Formula & Symmetry & Case & Functional & Remark & Result \\
\hline
splitting of Al(CH$_{3}$)$_{3}$* into Al(CH$_{3}$)$_{2}$* + CH$_{3}$* on the mixed aluminum/ruthenium-terminated RuAl(110) surface & - & - & RPBE//rev-vdW-DF2 & further bonds break past the saddle & E$_{a}$ from the adsorbed reactant 0.11 eV; TS energy vs. gas-phase reactant -0.61 eV \\
Si$_{3}$N$_{4}$/GaN (polar faces) & - & Ga atom (bonded to 3 N at 1.86 to 1.87 Å; 2.4 Å from the defect's centre; 5.7 Å into the GaN from the interface at the Ga face (0001) of GaN) at an N vacancy (charge +3; 6.0 Å into the GaN from the interface at the N face (000-1) of GaN) in a stack & HSE06 hybrid DFT & one small model of the interface & ground-state intrinsic atomic orbital (IAO) charge on the gallium atom 0.88 e \\
cleavage of SiHCl$_{3}$* into SiCl$_{3}$* + H* on a NiSi$_{2}$(111) slab terminated by Si and pre-covered by 1.7 PF$_{3}$ per nm² & - & simulation cell of 1.15 nm² in the surface plane & r2SCAN+rVV10//rev-vdW-DF2 & the same calculation in rev-vdW-DF2 missed its lab check on clean surfaces' barriers & E$_{a}$ from the adsorbed reactant 0.47 eV; TS energy vs. gas-phase reactant 0.04 eV; ΔE$_{a}$,app (covered − clean), with gas-phase reference states -0.16 eV \\
La$_{2}$O$_{3}$(0001) (hexagonal, hydroxylated, 10.0 OH/nm²) & - & N atom (bonded to 2 H and C, and to La of the surface; donating 2 H bonds to O) of intact adsorbed aniline, coverage = 0.83/nm2 & HSE06 ΔSCF on r2SCAN+rVV10 geometries & its lab check passed, but had no case like this; one of several forms of this termination; the surface is metastable, as it has a lower form; a bond of the surface opens; a little less sure, as it converged slowly & binding energy E$_{b}$ of the nitrogen 1s level with respect to the vacuum level of the surface without adsorbates (calibrated to one measured line) 403.31 eV \\
InAlP$_{2}$ & P$\bar{4}$m2 & Ni in an interstitial position, chemical potentials referenced to the elemental phases & HSE06 hybrid DFT & a lower state may be missing; a hybrid suits this metal reservoir poorly; not checked against measurements & ΔH$_{f}$ (E$_{F}$ = E$_{VBM}$ + E$_{g}$/2) 0.87 eV; energetically most favorable charge state, Fermi level halfway between VBM and CBM 0.00 e; formation energy (charge +1, Fermi level at VBM) -0.18 eV; formation energy (charge 0, Fermi level at VBM) 0.87 eV \\
amorphous indium gallium zinc oxide with an atomic ratio of In:Ga:Zn = 2:1:3 & - & 13 O atoms (those within 4 Å of the defect) at an O vacancy (charge +2; the missing O was bonded to 2 In and 2 Zn; nearest metals Zn at 2.1 Å, In at 2.3 Å, In at 2.3 Å, Zn at 2.4 Å and Zn at 3.5 Å) & r2SCAN meta-GGA & not checked against measurements; a learned potential made the glass; without the cell's charged background, about 0.2 eV higher per unit of positive charge & mean O 1s binding energy shift in the initial-state approximation, relative to the same atoms without the defect 0.22 eV \\
reaction Ru(PhEt)(chd)* → Ru(cyclo[CH2CHCHCHCHCH])(PhEt)* + H* on Ru(0001) precovered with 7.5 CO per nm² & - & 1.59 nm² cell, PhEt: ethylbenzene, chd: 1,3-cyclohexadiene & harmonic transition-state theory on RPBE//rev-vdW-DF2 & any barrier to entering the layer is left out; may be too fast, as any rise to the separated fragments isn't counted & common logarithm of the reaction probability per surface collision from the gas phase at 300 °C, layer blocking not included -22.5 \\
unsupported 8-cation-layer (101) slab cleaved from ferroelectric o-HfO$_{2}$ (Pca21) & - & polar direction c, surface excess of 1 O per 36 Å² on each side, as peroxo species & HSE06 on r2SCAN+rVV10 geometries & not checked against measurements; the bare film is only metastable; it may have no barrier to the lower form; only metastable & shift in bulk-based ionization potential from the bare-slab value (averaged over both surfaces) 0.89 eV \\
amorphous gallium-zinc oxide (5:1 Ga:Zn) & - & O atom (bonded to 2 Ga and 1 Zn at 1.84 to 2.08 Å), pristine, quenched model 8 & LAK on r2SCAN geometries & such values missed their lab check; a learned potential made the glass & ¹⁷O NMR quadrupolar coupling parameter C_Q 5.10 MHz \\
the reaction Al(CH3)BrCl* → Al(CH3)Br* + Cl* on Al-terminated D023-ZrAl3(110) & - & - & harmonic transition-state theory on optB88-vdW//rev-vdW-DF2 & the same calculation in rev-vdW-DF2 missed its lab check on barriers & log10 of the rate constant of the forward reaction in s⁻¹ at 200 °C 10.9; log10 of the rate constant of the forward reaction in s⁻¹ at 300 °C 11.2; log10 of the rate constant of the forward reaction in s⁻¹ at 400 °C 11.4; log10 of the reverse rate constant in s⁻¹ at 300 °C, per site at unit coverages 11.2; log10 of the reactive sticking coefficient at 300 °C 0.0 \\
a shorted capacitor of polar (Pca21) ZrO2 (111) between Pd(111) electrodes & - & 6 cation planes thick, fcc Pd strained to fit the film, abrupt single-domain model, polarization counted from cubic fluorite, at the interface that the polarization points away from & r2SCAN+rVV10 & not checked against measurements & interfacial separation (outermost film cations to first electrode plane) 2.96 angstrom; Δz$_{buckling}$ (first electrode layer) 0.16 angstrom; areal charge density σ of the nearer electrode half from Bader analysis 0.66 e/nm²; average Bader charge per O atom in the film's outermost O layer -1.23 e; max. height of film O above the film's terminating cation layer 1.07 angstrom \\
elementary step BH$_{3}$(ad) → BH$_{2}$(ad) + H(ad) on acac-modified Rh(211) (ligand density 1.7 nm⁻²) & - & 1.78 nm² cell, acac: acetylacetonate & RPBE//rev-vdW-DF2 & any barrier to entering the layer is left out & TS energy vs. gas-phase reactant -1.86 eV \\
3R-molybdenum(IV) sulfide & R3m & substitutional H impurity at the S site, substitutional site 3a, coordination number 3 with Mo ligands, mean bond length at the site 2.40 Å & DD-RSH-CAM & a charge may not be stable; this method missed its lab check & highest stable charge state 1 e \\
hexagonal gallium(III) nitride & - & substitutional B impurity at the Ga site adjacent to a substitutional Be impurity at the Ga site, charge 0, spin 1/2, about Cs symmetry, nucleus: Ga with 4 N at 1.94 to 2.00 Å, 2.81 Å from the atom with the most spin & HSE06 hybrid DFT & the isotropic part lacks core polarization & ⁶⁹Ga isotropic hyperfine coupling -5.10 MHz; ⁶⁹Ga anisotropic hyperfine parameter b (A∥ = a + 2b) 0.43 MHz \\
monoclinic ZrO2 & P21/c & Sr on Zr's site next to interstitial F, charge -3, atom: F with 3 Zr at 2.23 to 2.80 Å, 8 O at 2.39 to 2.85 Å and 1 Sr at 2.49 Å, part of the defect & r2SCAN meta-GGA & - & ground-state Bader charge of F -0.81 e \\
aqueous-phase reaction of F⁻ with the gallium silicate model cluster Si(OH)$_{3}$–OGa(OH)$_{2}$(H$_{2}$O) that breaks the Si–O bond & - & microsolvated by 3 extra waters, 1 mol/L etchant, associative route, not the most favorable path found & LC-ωPBE-D3(BJ)/SMD//B3LYP-D4 & this method missed its lab check; the metal has fewer neighbors than in many solids, so may react far more easily than its film; the metal may hold too few waters; forms with a further bridge, which can be much lower, were left out & free energy of activation ΔG$_{act}$ (25 °C, max. rise from reactants or any prior minimum) 61.9 kJ/mol \\